crystal & space group & system & functional & remark & result \\
\hline
α-iron(III) oxide & - & under +3.38% shear between [11-20] and [0001] & MACE-MPA-0 (machine-learned potential) & - & strain-induced change in total energy 2.545 meV atom⁻¹; σ$_{shear}$ 2.214 GPa \\
monoclinic Fe$_{5}$Co$_{2}$Ni$_{5}$ & C2/m & under +3.38% shear between [010] and [001] & EAM (force field) & - & strain-induced change in total energy 4.055 meV atom⁻¹; σ$_{shear}$ 3.408 GPa \\
orthorhombic GaAl$_{2}$PAs$_{2}$ & Imm2 & -3% biaxial (100) strain at constant perpendicular cell length & GFN1-xTB (tight binding) & - & strain-induced change in total energy 21.04 meV atom⁻¹; mean in-plane normal stress in the tension-positive convention -5.450 GPa \\
In3Ga2As3Sb2 & Imm2 & +1.5% uniaxial strain along [010] & TM & - & strain-induced change in total energy 1.309 meV atom⁻¹; longitudinal stress in uniaxial tension (+) or compression (−) 0.918 GPa \\
Cu4Pb4TeSSe4 & P-1, No. 2 & +2.4% biaxial strain in the (100) plane, other dimensions held & MACE-MPA-0 (machine-learned potential) & - & strain-induced change in total energy 6.763 meV atom⁻¹; mean in-plane normal stress in the tension-positive convention 1.668 GPa \\
ZrTa2SnSe8 & P2/m & +2% uniaxial strain along [010] & r2SCAN+rVV10 & doubtful: the cells may differ in a second way, such as a distortion that only some of them made, so their differences needn't come from the stated change & strain-induced change in total energy 2.242 meV atom⁻¹; longitudinal stress in uniaxial tension (+) or compression (−) 1.387 GPa \\
A15 Nb$_{3}$Ir & - & uniaxial [111] strain of -1% & PET-OMAD-S (machine-learned potential) & - & strain-induced change in total energy 0.929 meV atom⁻¹; longitudinal stress in uniaxial tension (+) or compression (−) -1.851 GPa \\
Hf2Ir2Co2InGa & P-4m2 & +2% biaxial strain in the (001) plane & r2SCAN & doubtful & strain-induced change in total energy 13.06 meV atom⁻¹ \\
orthorhombic SnGeCSi$_{5}$ & P222 & uniaxial [001] strain of +1.5% & PET-MAD-S 1.6 (machine-learned potential) & - & strain-induced change in total energy 1.263 meV atom⁻¹; longitudinal stress in uniaxial tension (+) or compression (−) 1.488 GPa \\
monoclinic C$_{13}$H$_{11}$Br$_{2}$N$_{2}$Sb & Cm & +1.6% biaxial (001) strain at constant perpendicular cell length & PBEsol & - & strain-induced change in total energy 0.317 meV atom⁻¹; mean in-plane normal stress in the tension-positive convention 0.216 GPa \\
Ta2NbMo3 & I4/mmm & -1.5% biaxial strain in the (001) plane & MACE-MPA-0 (machine-learned potential) & - & strain-induced change in total energy 12.99 meV atom⁻¹; mean in-plane normal stress in the tension-positive convention -8.323 GPa \\
TaW3Mo4Ru4Pt4 & Immm & -3% biaxial strain in the (001) plane & r2SCAN & doubtful & strain-induced change in total energy 46.16 meV atom⁻¹ \\
Mg2LaTaO6 & R-3 & +3% uniaxial strain along [11-20] & PBEsol & - & strain-induced change in total energy 7.361 meV atom⁻¹; longitudinal stress in uniaxial tension (+) or compression (−) 6.379 GPa \\
cubic tetramanganese nitride & Pm-3m & +1.5% (110) biaxial strain & SevenNet-l3i5 (machine-learned potential) & - & strain-induced change in total energy 4.508 meV atom⁻¹; mean in-plane normal stress in the tension-positive convention 4.817 GPa \\
Rh4CuAl3 & R-3m & +1% uniaxial strain along [1-100], other dimensions held & PET-MAD-S 1.6 (machine-learned potential) & - & strain-induced change in total energy 1.344 meV atom⁻¹; longitudinal stress in uniaxial tension (+) or compression (−) 3.208 GPa \\
tetragonal Hf$_{5}$Cd$_{4}$Al & P4/mmm & +1.5% (001) biaxial strain & PET-MAD-S 1.6 (machine-learned potential) & - & strain-induced change in total energy 4.676 meV atom⁻¹; mean in-plane normal stress in the tension-positive convention 2.385 GPa \\
monoclinic AuAl & P2$_{1}$/m & uniaxial [001] strain of +0.5% & PET-OMAD-S (machine-learned potential) & doubtful: it relaxed to a cell whose proportions differ from the given one's by over 8% & strain-induced change in total energy 0.063 meV atom⁻¹; longitudinal stress in uniaxial tension (+) or compression (−) 0.195 GPa \\
Li2MgNi3H9 & P-3m1 & +1.5% biaxial strain in the (0001) plane & PET-OMat-S (machine-learned potential) & - & strain-induced change in total energy 1.699 meV atom⁻¹; mean in-plane normal stress in the tension-positive convention 2.619 GPa \\
tetragonal niobium arsenide & I4$_{1}$md & under +3.38% shear between [001] and [110] & rSCAN & - & strain-induced change in total energy 5.209 meV atom⁻¹; σ$_{shear}$ 2.885 GPa \\
SrTaNO2 & Ima2 & -4.5% biaxial strain in the (001) plane & r2SCAN & - & strain-induced change in total energy 72.27 meV atom⁻¹; mean in-plane normal stress in the tension-positive convention -17.24 GPa \\
cubic FeCo$_{3}$N & Pm-3m & uniaxial [110] strain of +1.2% & PBEsol & - & strain-induced change in total energy 1.254 meV atom⁻¹; longitudinal stress in uniaxial tension (+) or compression (−) 3.332 GPa \\
rhombohedral BaBiO3 & R-3 & -3% uniaxial strain along [0001] & CHGNet 0.3.0 (machine-learned potential) & - & strain-induced change in total energy 3.928 meV atom⁻¹; longitudinal stress in uniaxial tension (+) or compression (−) -2.498 GPa \\
tetragonal Nb$_{9}$AsO$_{25}$ & P4/n & uniaxial [110] strain of -1.5% & PET-MAD-S 1.6 (machine-learned potential) & - & strain-induced change in total energy 1.922 meV atom⁻¹; longitudinal stress in uniaxial tension (+) or compression (−) -2.957 GPa \\
tetragonal LaBiS & P4/nmm & -1.6% (001) biaxial strain & r2SCAN & - & strain-induced change in total energy 8.792 meV atom⁻¹; mean in-plane normal stress in the tension-positive convention -3.143 GPa \\